Simulation summary

chalcopyrite CuAlS2 [I-42d], electrons
functional: PBEsol on HSE06 bands
total density-of-states effective mass at 300 K: 0.56 m_e
effective density of states (300 K): 1.0 ×10¹⁹ per cm³
modeled Seebeck coefficient at a carrier concentration of 1 × 10¹⁸ cm⁻³ and 300 K: -370 μV/K
modeled maximum power factor at 300 K: 16 μW/(cm K²)
electronic dielectric constant: 5.60
static dielectric constant ε0: 7.5

Ti6CO2 [P-31m]
functional: r2SCAN meta-GGA
rms vibrational amplitude of titanium along a single axis at T = 0 K: 0.041 Å
rms vibrational amplitude of carbon along a single axis at T = 0 K: 0.054 Å
rms vibrational amplitude of oxygen along a single axis at T = 0 K: 0.052 Å

SnGeTe2 [Pm]
functional: r²SCAN+rVV10
phonon band center: 92 1/cm
Debye temperature from the first moment of the phonon density of states: 177 K
width of the largest phonon bandgap: 0 1/cm
E_ZPE: 17.1 meV atom⁻¹
specific heat cv at 298 K: 0.219 J/g·K

NiAs-type palladium antimonide
functional: r2SCAN meta-GGA
ρ(300 K): 15.0 μΩ-cm

Ba2Sr2P2O [I4/mmm]
functional: r²SCAN+rVV10
phonon cutoff frequency: 444 1/cm
frequency of the highest longitudinal optical (LO) mode at the Γ point: 387 1/cm
phonon band center: 152 1/cm
Debye temperature from the first moment of the phonon density of states: 292 K
width of the largest phonon bandgap: 67 1/cm
E_ZPE: 28.3 meV atom⁻¹

vanadium dioxide(A) [P4/ncc]
functional: r²SCAN+U and PBEsol+U
highest LO frequency of the IR-active modes: 919 1/cm

zinc telluride [P6_422], electron carriers
functional: HSE06 + spin-orbit coupling
Seebeck coefficient at 900 K and a carrier concentration of 1e+18 cm⁻³: -540 μV/K
Seebeck coefficient at 900 K and a carrier concentration of 1e+19 cm⁻³: -346 μV/K
Seebeck coefficient at 900 K and a carrier concentration of 1e+20 cm⁻³: -177 μV/K

Cu2InF6 [Pnnm]
functional: r2SCAN meta-GGA
rms vibrational amplitude of copper along a single axis at T = 298 K: 0.119 Å
rms vibrational amplitude of indium along a single axis at T = 298 K: 0.108 Å
rms vibrational amplitude of fluorine along a single axis at T = 298 K: 0.137 Å

tetracalcium aluminoferrite [Ima2]
functional: r²SCAN+U
enthalpy of formation: -2.92 eV per atom
expt.: formation enthalpy = -5080 kJ/mol for Ca4Al2Fe2O10 (298 K)

SrVF7 [P21/m]
functional: r2SCAN meta-GGA
highest LO frequency of the IR-active modes: 731 1/cm

ScTiTaO6 [P4_2nm]
functional: r2SCAN meta-GGA
centre of the most intense infrared absorption band: 184 1/cm
maximum IR mode intensity: 5720 km/mol
total IR intensity: 16800 km/mol
highest LO frequency of the IR-active modes: 813 1/cm

Gd7LuO12 [I2_12_12_1], temperature: 600 K
functional: r2SCAN meta-GGA
third-order anharmonic force in classically sampled thermal configurations as a percent of the harmonic force: 21
4ph percentage of the scattering rate of heat-carrying modes: 5
percentage of κ_lat carried by phonon coherences: 18

copper germanium telluride [Imm2], electron carriers
functional: r²SCAN + spin-orbit coupling
remark: The undoped crystal's own electrons and holes change the coefficient by 10 μV/K or more up to 10²⁰ per cm³ at 300 K, up to 10²¹ at 600 K and up to 10²¹ at 900 K, and the second set's often at heavier doping and lower temperature too. Those values, of which some even have their sign reversed, hang on the overlap, and on giving electrons and holes the same relaxation time. r2SCAN can close a real gap
Seebeck coefficient at 600 K and a carrier concentration of 1e+18 cm⁻³: -1 μV/K
Seebeck coefficient at 600 K and a carrier concentration of 1e+19 cm⁻³: -2 μV/K
Seebeck coefficient at 600 K and a carrier concentration of 1e+20 cm⁻³: -6 μV/K
Seebeck coefficient at 600 K and a carrier concentration of 1e+21 cm⁻³: -29 μV/K

gallium selenide [P-6m2]
functional: r²SCAN+rVV10
mean on-site interatomic force constant (IFC) for Ga: 152 N/m
mean on-site interatomic force constant (IFC) for Se: 134 N/m

CaScPt2 [P4/mmm]
functional: r2SCAN meta-GGA
energy below which phonons contribute half of the electrical resistivity at 77 K: 7.6 meV

Zr3Ni4Ge4 [Immm]
functional: r²SCAN + spin-orbit coupling
remark: The undoped crystal's own electrons and holes change the coefficient by 10 μV/K or more up to 10²⁰ per cm³ at 300 K, up to 10²¹ at 600 K and up to 10²¹ at 900 K, and the second set's often at heavier doping and lower temperature too. Those values hang on the overlap, and on giving electrons and holes the same relaxation time. HSE06 gives these bands no gap
intrinsic σ/τ at 300 K: 72 ×10¹⁸ per Ω m s
intrinsic σ/τ at 600 K: 81 ×10¹⁸ per Ω m s
intrinsic σ/τ at 900 K: 88 ×10¹⁸ per Ω m s